Calculated properties

When the reaction RuCl2(CO)3* + Zn* → RuCl(CO)3* + ZnCl* on the Ru(0001) surface is calculated with rev-vdW-DF2 (remark: this method puts whole depositions too far uphill), the ΔE_rxn (species adsorbed separately) is -0.26 eV.
When interstitial-type H defect near the boundary of non-crystalline HfO2 on non-crystalline InGaZn4O7 (host a-HfO2, depth from interface 2: 5.8 Å, bonded neighbors: 1 O at q = +1, 2 Hf at q = -1, Fermi level: VBM of a-InGaZn4O7, reservoir: H2 molecules) is calculated with DFT-HSE06 (remark: one site in one model; its depth differs with its charge; not checked against measurements), the formation energy of the defect with charge q = +1 is -3.51 eV.
We ran r²SCAN+rVV10//rev-vdW-DF2 on the reaction Ir(MeCp)(cod)* + H* → Ir(cod)* + MeCpH* on Ir(111) (MeCpH: 1-methylcyclopentadiene, cod: 1,5-cyclooctadiene) (remark: the same calculation in rev-vdW-DF2 missed its lab check; the saddle is only one stage's, and another may be higher; DFT didn't follow the whole path) and found that its activation barrier with respect to the separately adsorbed reactants is 0.84 eV.
We ran B2GP-PLYP-D3(BJ)//ωB97X-D3(BJ) on the gas-phase dissociative electron attachment e⁻ + TeO2Cl2 → TeO2Cl + Cl⁻ (remark: not checked against measurements) and found that its thermochemical threshold Eth(0 K) is -1.20 eV.
We ran r²SCAN-D4//ωB97X-D3(BJ) on the gas-phase ligand exchange RuCl4 + BH3 → RuHCl3 + BH2Cl (remark: not checked against measurements; a ground state's spin is unsure) and found that its enthalpy of the singlet transition state for step 2 of 2 relative to the separated reactants at 298 K is -104.8 kJ/mol.
When Cu-site Ag at the (111) ESF in cubic Cu in Fm-3m is calculated with DFT-r2SCAN (remark: this method missed its lab check), the change in fault energy per 1% of sites, estimated for a dilute random solid solution is -0.6 mJ/m².
We ran DFT-PBEsol on H at the coincidence interface of Mo(110) with Ti-terminated TiN(111) (one solute atom per 0.98 nm², matched at 14:13 surface cells, rotated by 0.8°, TiN strained by 0.2% and -2.7%) (remark: the same calculation in r2SCAN missed its lab check; an idealized interface, with no sites tried inside the TiN) and found that its Rice-Wang change in work of separation per solute atom, solute on the Mo fracture surface (negative if embrittling) is -0.29 eV.
We ran HSE06 on r²SCAN geometries on an O atom (bonded to 2 In and 2 Ga; 3.39 Å from the defect) at interstitial H (charge +1; as a hydroxyl; nearest metals In at 2.5 Å, In at 2.7 Å, In at 2.7 Å, Ga at 2.8 Å and Ga at 2.9 Å) in amorphous In-Ga-O with In:Ga = 3:1 (remark: such values missed their lab check; a learned potential made the glass; includes a lasting rearrangement of the glass) and found that its C_Q (e²qQ/h) of ¹⁷O is -3.34 MHz.
When the second transition state in the aqueous cleavage of the Si-C bond of Si(CH2SiH3)F2-CH2SiH3 (a cluster model of SiC or SiCO) by OH⁻ (3 further explicit waters, etchant at 1 mol/L, associative path; at this point: Si-C breaks and H transfer) is calculated with B3LYP-D4/C-PCM, the distance between the central Si and the leaving C is 2.692 Å and the imaginary frequency (absolute value) is 361 cm^-1.
When the H⁻ + GeHCl⁺ ion-pair channel of gas-phase GeH2Cl under electron impact is calculated with CCSD(T)//ωB97X-D3(BJ) (remark: not checked against measurements), the thermochemical threshold Eth(0 K) is 10.62 eV.
When cubic AuAl2 in Fm-3m (stoichiometric compound) is calculated with RPBE + transition-state theory with r²SCAN vibrations (remark: the same calculation in r2SCAN missed its lab check on diffusion in compounds; a lower path may exist), the activation energy for net-transport (non-tracer) diffusion of whole formula units at 300 °C is 2.43 eV, the log10 of the mass-transport (not tracer) diffusion coefficient of whole formula units in cm²/s at 100 °C is -33.7, the log10 of the mass-transport (not tracer) diffusion coefficient of whole formula units in cm²/s at 300 °C is -22.3 and the log10 of the mass-transport (not tracer) diffusion coefficient of whole formula units in cm²/s at 400 °C is -19.1.
We ran scalar-relativistic r²SCAN on an isolated pair of neutral Al and Rh atoms (lowest electronic state found) and found that its splitting between the two lowest-energy electron configurations found (R = 1.8 Å) is 0.37 eV and its splitting between the two lowest-energy electron configurations found (R = 2 Å) is 0.01 eV.
We ran rev-vdW-DF2 on the reaction SiCl* → Cl* + Si* on Si-terminated tetragonal MoSi2(112) precovered with 4.8 Si per nm² (in-plane cell area 1.24 nm²) (remark: not checked against measurements; an adsorbed state may be short-lived) and found that its ΔE_rxn (species adsorbed separately) is -0.13 eV.
When Ge_Ga–V_Ga in monoclinic Ga2O3 (charge -1, spin 1/2, on the Ga site with 4 O at a mean 1.84 Å and the Ga site with 4 O at a mean 1.84 Å, about Cs symmetry, nucleus: O with 3 Ga at 2.01 to 2.07 Å, with the most spin) is calculated with DFT-HSE06 (remark: this charge is never the stable one), the local p-channel spin population (PAW-sphere projection) is 0.693 electrons.
We ran DFT-r2SCAN on N on O's site in amorphous InGaZnO4 of low density (4.75 g/cm³) (mean over sites) (remark: a learned potential made the glass; not checked against measurements, and a related check on crystals missed; the RPA puts such levels lower in energy) and found that its (+1/-1) transition level below the conduction band is 0.79 eV.
We ran r²SCAN+rVV10 on the ligand transfer F* + Si(CH3)4 → CH3* + SiF(CH3)3, which hands CH3 to a top In atom (originally bonded to 6 F) on (01-12) InF3 surface (surface area of 1.17 nm² per cell) and found that its length of the C–In bond formed in the reaction, in the product geometry is 2.14 Å.
When VCl4 in P21/c is calculated with RPBE//rev-vdW-DF2 (remark: not checked against measurements; open d shells are described poorly without a U), the Gf at 200 °C vs. solid V and Cl2 gas at 1 bar (harmonic) is -0.862 eV atom⁻¹, the Gf at 300 °C vs. solid V and Cl2 gas at 1 bar (harmonic) is -0.808 eV atom⁻¹ and the Gf at 400 °C vs. solid V and Cl2 gas at 1 bar (harmonic) is -0.755 eV atom⁻¹.
When gaseous AlH2(NMe3)⁻ (singlet, anion of: dihydrido(trimethylamine)aluminium) is calculated with ωB97X-D3(BJ), the zero-point energy is 3.641 eV.
When the gas-phase reaction SnI4 + H2S → SnI3(SH) + HI is calculated with transition-state theory on ωB97M-V//PBE0-D3(BJ) (remark: not checked against measurements; the barrier from the reactants' complex may be much higher), the common logarithm of the pseudo-unimolecular rate constant in s⁻¹ at 200 °C with the co-reactant at 100 Pa is -8.7, the common logarithm of the pseudo-unimolecular rate constant in s⁻¹ at 300 °C with the co-reactant at 100 Pa is -6.6 and the common logarithm of the pseudo-unimolecular rate constant in s⁻¹ at 400 °C with the co-reactant at 100 Pa is -5.1.
When the reaction SiHI2* → SiHI* + I* on Si-terminated MnP-type RhSi(011) (axes b < a < c) is calculated with optB88-vdW//rev-vdW-DF2 (remark: not checked against measurements), the ΔE_rxn (species adsorbed separately) is -0.30 eV.
When the etch step (*Ge)GeCl3 + Cl(g) → *Ge• + GeCl4(g) (Cl• breaking the last Ge-Ge back bond; once the site has reacted with 2 Cl2) on Ge(100)-(2×1):Cl with one Cl on each dimer atom (surface area of 1.28 nm² per cell) is calculated with RPBE//r²SCAN+rVV10 (remark: r2SCAN+rVV10 missed its lab check on barriers; includes the strain of a crowded layer; semilocal DFT tends to lower or remove radicals' barriers; without the halogen atom's spin-orbit coupling), the energy of the transition state relative to the isolated reactants is 0.28 eV.
We ran B3LYP-D4/C-PCM on the first intermediate in the aqueous cleavage of the Si-O bond of Si(OH)-O at a corner of the cage Si4O6, whose other corners bear H (a cluster model of SiO2) by water (3 further explicit waters, in pure water, associative path; at this point: adduct) and found that its distance between the central Si and the leaving O is 1.690 Å.
We ran HSE06 on r²SCAN geometries on an O atom (bonded to 1 In, 1 Ga and 1 Zn; 3.31 Å from the defect) at interstitial H (charge -1; as H on metal; nearest metals Zn at 1.7 Å, In at 1.9 Å, Zn at 3.2 Å, Ga at 3.3 Å and Ga at 3.3 Å) in amorphous 1:1:2 indium-gallium-zinc oxide (remark: such values missed their lab check; a learned potential made the glass; usually not the lowest form at this charge; the sign means little, as η is near 1) and found that its C_Q (e²qQ/h) of ¹⁷O is 4.54 MHz.
When Ga_Se point defect in suspended monolayer GaSe is calculated with DFT-HSE06 (remark: not checked against measurements), the neutral formation energy referenced to solid Ga and solid Se is 3.39 eV, the energy of formation when neutral, gallium-rich environment is 1.97 eV and the energy of formation when neutral, selenium-rich environment is 4.81 eV.
We ran DD-RSH-CAM on Fe_Al in AlSb (remark: this method missed its lab check) and found that its highest stable defect charge state is 0.00 e and its lowest stable charge state q is -1 e.
We ran PBEsol ΔSCF on r²SCAN+rVV10 geometries on a surface Al atom (bonded to 3 O, and to N of the adsorbate; 0.4 Å above the adsorbate-free surface's top heavy atom) beside intact adsorbed trisilylamine on pristine (0001) facet of α-phase Al2O3 (adsorbed at an areal density of 0.73/nm²) (remark: its lab check passed, but had no case like this; its calibration, in a metal, may not carry over; at best metastable, as a reacted form is lower) and found that its Al 2p3/2 XPS peak position on a binding-energy scale zeroed at the adsorbate-free surface's vacuum level and calibrated with one measured line is 78.54 eV.
When Al0.75Sc0.25N (wurtzite), Y content 16.7% of cation sites (0 GPa, Al28Sc12Y8N48 quasirandom supercell, single configuration) is calculated with DFT-r2SCAN, the clamped static relative permittivity perpendicular to the c axis is 10.36 and the clamped static relative permittivity along the c axis is 14.39.
We ran RPBE ΔSCF on r²SCAN+rVV10 geometries on an F atom (bonded to C, and to W of the surface) of intact adsorbed hexafluoroacetylacetone (enol) on adsorbate-free W(110) (adsorbed at an areal density of 0.88/nm²) (remark: not checked against measurements) and found that its core-level F 1s binding-energy shift (relative to F bonded to C in gaseous Hhfac, 1.34 Å from its heavy neighbour, after adding the adsorbate-free surface's work function) is -2.41 eV.
We ran harmonic transition-state theory on RPBE//rev-vdW-DF2 on the splitting of adsorbed C2H2 into adsorbed CHC and one hydrogen adatom on the silicon-terminated (210) face of TiSi (axis lengths b < c < a) and found that its log₁₀ of the forward rate constant kf (s⁻¹) at 200 °C is 0.0, its log₁₀ of the forward rate constant kf (s⁻¹) at 300 °C is 2.3, its log₁₀ of the forward rate constant kf (s⁻¹) at 400 °C is 4.0, its log10 of the reverse rate coefficient in s⁻¹ per surface site at 300 °C, for unit coverages of the reacting species is 7.4 and its log10 of the reactive sticking probability at 300 °C is -0.1.
When a Si atom (bonded to 4 O at 1.62 to 1.63 Å; 5.8 Å into the amorphous SiO2 from the interface) in a stack of SiO2 on Si(001) under 1.5% biaxial tension is calculated with DFT-HSE06 (remark: one small model of the interface), the IAO atomic charge of silicon in the electronic ground state is 1.85 e.
We ran r²SCAN + T-matrix and Boltzmann transport on Cu_i in cubic In2O3 (charge state +1, free-carrier scattering neglected, defect concentration 1 × 10²⁰ cm⁻³) (remark: this method missed its lab check on dopants that give free carriers; the defect's scattering is probably a little low; rough, as an atom is too loosely held to be harmonic) and found that its average defect scattering rate of 0.5 THz phonons from the force-constant difference alone is 0.70 ns⁻¹, its average defect scattering rate of 1 THz phonons from the force-constant difference alone is 19 ns⁻¹, its average defect scattering rate of 1.5 THz phonons from the force-constant difference alone is 190 ns⁻¹, its average defect scattering rate of 2 THz phonons from the force-constant difference alone is 220 ns⁻¹, its average defect scattering rate of 3 THz phonons from the force-constant difference alone is 100 ns⁻¹ and its average defect scattering rate of 4 THz phonons from the force-constant difference alone is 73 ns⁻¹.
We ran r²SCAN-D4//ωB97X-D3(BJ) on the gas-phase dissociative electron attachment e⁻ + Zn(NEtMe)2 → Zn(NEtMe) + NEtMe⁻ (remark: not checked against measurements) and found that its thermochemical threshold Eth(0 K) is 2.33 eV.